DFT results

Task: estimate the r2SCAN meta-GGA result for Ti2GaGeC [P21/m].
Answer: bulk modulus 135 GPa

Q: What does r2SCAN meta-GGA give for the Ti2Ir2SnTe(103) surface [I-42d]?
A: The surface energy is 1.79 J/m².

Q: What does r2SCAN+rVV10 give for W3C15As2O15 [P-1]?
A: The density is 3.30 g/cm³, the energy above competing phases is 515 meV/atom and the cohesive energy is 6.07 eV/atom.

Q: What does r2SCAN+rVV10 give for Sr2IrSi [R3m]?
A: The energy of formation is -0.58 eV per atom.

Q: What does r2SCAN meta-GGA give for NdMoN3 [R-3c]?
A: The density is 7.59 g/cm³ and the states at Fermi level is 0.186 per eV per atom.

Task: estimate the r2SCAN meta-GGA result for Mo2Ni3Ge [P63/mmc].
Answer: volume 12.4 Å³ per atom

Q: What does r2SCAN meta-GGA give for Hf2OsSi2 [C2/m]?
A: The bulk modulus is 190 GPa.

Q: What does r2SCAN meta-GGA give for NaB3N [P-3m1]?
A: The density is 2.49 g/cm³, the energy above competing phases is 268 meV/atom and the cohesive energy is 5.22 eV/atom.

Q: What does r2SCAN meta-GGA give for LiNi4Co4Ga3O16 [C2] (remark: the magnetic order is undecided)?
A: The net moment is 0.21 μB per atom.

Task: estimate the r2SCAN+U result for HoMn2O4 [P2/m] (remark: 4f levels left out).
Answer: calculated band gap 0.57 eV

Q: What does HSE06 hybrid DFT give for cubic Hf3N4 [I-43d]?
A: The energy of formation is -1.65 eV per atom.

Q: What does r2SCAN meta-GGA give for Pd2GaSn3 [I-42d]?
A: The shear modulus is 25 GPa and the Young's modulus is 67 GPa.

Task: estimate the r2SCAN meta-GGA result for the ZnSiAs2(001) surface [P-4m2] (remark: may be polar).
Answer: surface energy 1.61 J/m²

Task: estimate the r2SCAN meta-GGA result for the Ta3MoNi2(133) surface [Fmm2] (nonmagnetic calculation).
Answer: surface energy 3.07 J/m²

Task: estimate the GGA-PBEsol result for Mg24Zn7TiS32 [Pm-3m].
Answer: bulk modulus 81 GPa

Q: What does r2SCAN meta-GGA give for KH2S3 [P-1]?
A: The calculated least direct gap is 2.57 eV.